Relaxed structures from a DFT study of the aqueous cleavage of the Si-O bond of Si(CH3)2-O in the ring Si(CH3)2O(SiH2O) (a cluster model of a low-k organosilicate) by water; 3 further explicit waters

They can include metastable forms and fragments. Learned potentials proposed many of the starting structures.

The reactants' complex (2 C, 16 H, 6 O and 2 Si atoms, singlet), relaxed in B3LYP-D4 in a continuum of water:
26
pbc="F F F"
C -1.858 0.67 1.225
Si -1.48 -0.57 -0.077
C -0.865 -2.194 0.527
O -0.486 0.08 -1.328
Si -1.722 -0.093 -2.468
O -2.7 -0.716 -1.258
O 1.656 2.08 1.835
O 2.149 -0.776 -1.3
O 2.562 -0.462 1.392
O 0.72 2.62 -0.75
H -0.952 0.878 1.817
H -2.63 0.28 1.908
H -2.216 1.613 0.785
H 0.035 -2.052 1.147
H -1.633 -2.68 1.151
H -0.616 -2.861 -0.313
H -2.191 1.195 -3.008
H -1.395 -1.064 -3.527
H 2.001 1.159 1.719
H 2.431 2.611 2.072
H 1.215 -0.488 -1.408
H 2.159 -1.703 -1.583
H 2.414 -0.634 0.428
H 2.028 -1.128 1.852
H 0.319 1.765 -0.998
H 1.056 2.471 0.162

The products' complex (2 C, 16 H, 6 O and 2 Si atoms, singlet), relaxed in B3LYP-D4 in a continuum of water:
26
pbc="F F F"
C -2.279 -0.935 1.513
Si -0.502 -0.912 1.002
C 0.545 -2.22 1.797
O -0.427 -1.104 -0.644
Si 0.513 -1.073 -1.981
O 1.428 0.296 -2.052
O 2.567 1.034 0.383
O 0.083 0.601 1.375
O 0.094 2.568 -2.33
O -1.147 2.701 0.091
H -2.746 -1.899 1.251
H -2.372 -0.794 2.602
H -2.842 -0.131 1.011
H 1.593 -2.136 1.464
H 0.182 -3.227 1.531
H 0.525 -2.125 2.895
H -0.392 -1.151 -3.149
H 1.473 -2.198 -1.956
H 2.325 0.758 -0.53
H 3.243 0.401 0.669
H -0.747 1.95 0.595
H 1.029 0.777 1.124
H -0.576 2.517 -3.028
H 0.941 1.161 -2.206
H -0.416 2.64 -1.481
H -2.095 2.501 0.055

An intermediate (2 C, 16 H, 6 O and 2 Si atoms, singlet), relaxed in B3LYP-D4 in a continuum of water:
26
pbc="F F F"
C -1.02 0.776 -2.223
Si -1.068 0.562 -0.372
C -1.483 1.987 0.756
O -0.538 -0.943 0.332
Si -2.06 -1.639 0.378
O -2.706 -0.293 -0.285
O 2.065 0.754 2.088
O 0.865 1.11 -0.297
O 2.547 -0.625 -1.488
O 1.935 -1.759 0.951
H -2.028 1.008 -2.6
H -0.703 -0.17 -2.694
H -0.327 1.566 -2.545
H -2.525 2.303 0.598
H -1.393 1.662 1.806
H -0.821 2.853 0.611
H -2.5 -1.945 1.759
H -2.147 -2.864 -0.451
H 2.129 -0.212 1.906
H 1.48 0.828 2.858
H 1.464 0.522 -0.836
H 1.256 1.082 0.62
H 2.478 -1.226 -0.711
H 2.156 -1.118 -2.226
H 1.962 -2.658 1.31
H 0.981 -1.562 0.755

A reactant or product on its own (2 C, 10 H, 3 O and 2 Si atoms, singlet), relaxed in B3LYP-D4 in a continuum of water:
17
pbc="F F F"
C 1.957 -0.186 0.089
Si 0.19 -0.396 0.594
C -0.149 -0.026 2.377
O -0.204 -1.97 0.221
O -0.766 0.618 -0.306
Si -1.495 0.829 -1.751
O -0.491 0.495 -3.02
H 2.281 0.856 0.246
H 2.615 -0.842 0.682
H 2.093 -0.431 -0.977
H -1.209 -0.204 2.622
H 0.083 1.027 2.605
H 0.468 -0.663 3.03
H -1.07 -2.304 0.502
H -1.949 2.236 -1.804
H -2.613 -0.123 -1.909
H 0.259 1.083 -3.199
